{"compound": "gaseous AlMe3(NCMe)", "system": "name: (acetonitrile)trimethylaluminium", "method": "binary-encounter-Bethe (BEB) theory on Hartree-Fock orbitals with an ωB97M-V threshold", "remark": "not checked against measurements", "total electron impact ionisation cross-section at 70 eV [Å²]": 19.1, "total electron impact ionisation cross-section at 100 eV [Å²]": 18.3, "total electron impact ionisation cross-section at 200 eV [Å²]": 14.2, "total electron impact ionisation cross-section at 500 eV [Å²]": 8.20, "total electron impact ionisation cross-section at 1000 eV [Å²]": 4.94}
{"compound": "gaseous TiCl3(NEtMe)", "system": "name: trichloro(ethylmethylamido)titanium", "method": "binary-encounter-Bethe (BEB) theory on Hartree-Fock orbitals with an ωB97M-V threshold", "remark": "not checked against measurements; Hartree-Fock's electronic state may differ from DFT's", "total electron impact ionisation cross-section at 70 eV [Å²]": 21.4, "total electron impact ionisation cross-section at 100 eV [Å²]": 21.0, "total electron impact ionisation cross-section at 200 eV [Å²]": 16.7, "total electron impact ionisation cross-section at 500 eV [Å²]": 9.81, "total electron impact ionisation cross-section at 1000 eV [Å²]": 5.95}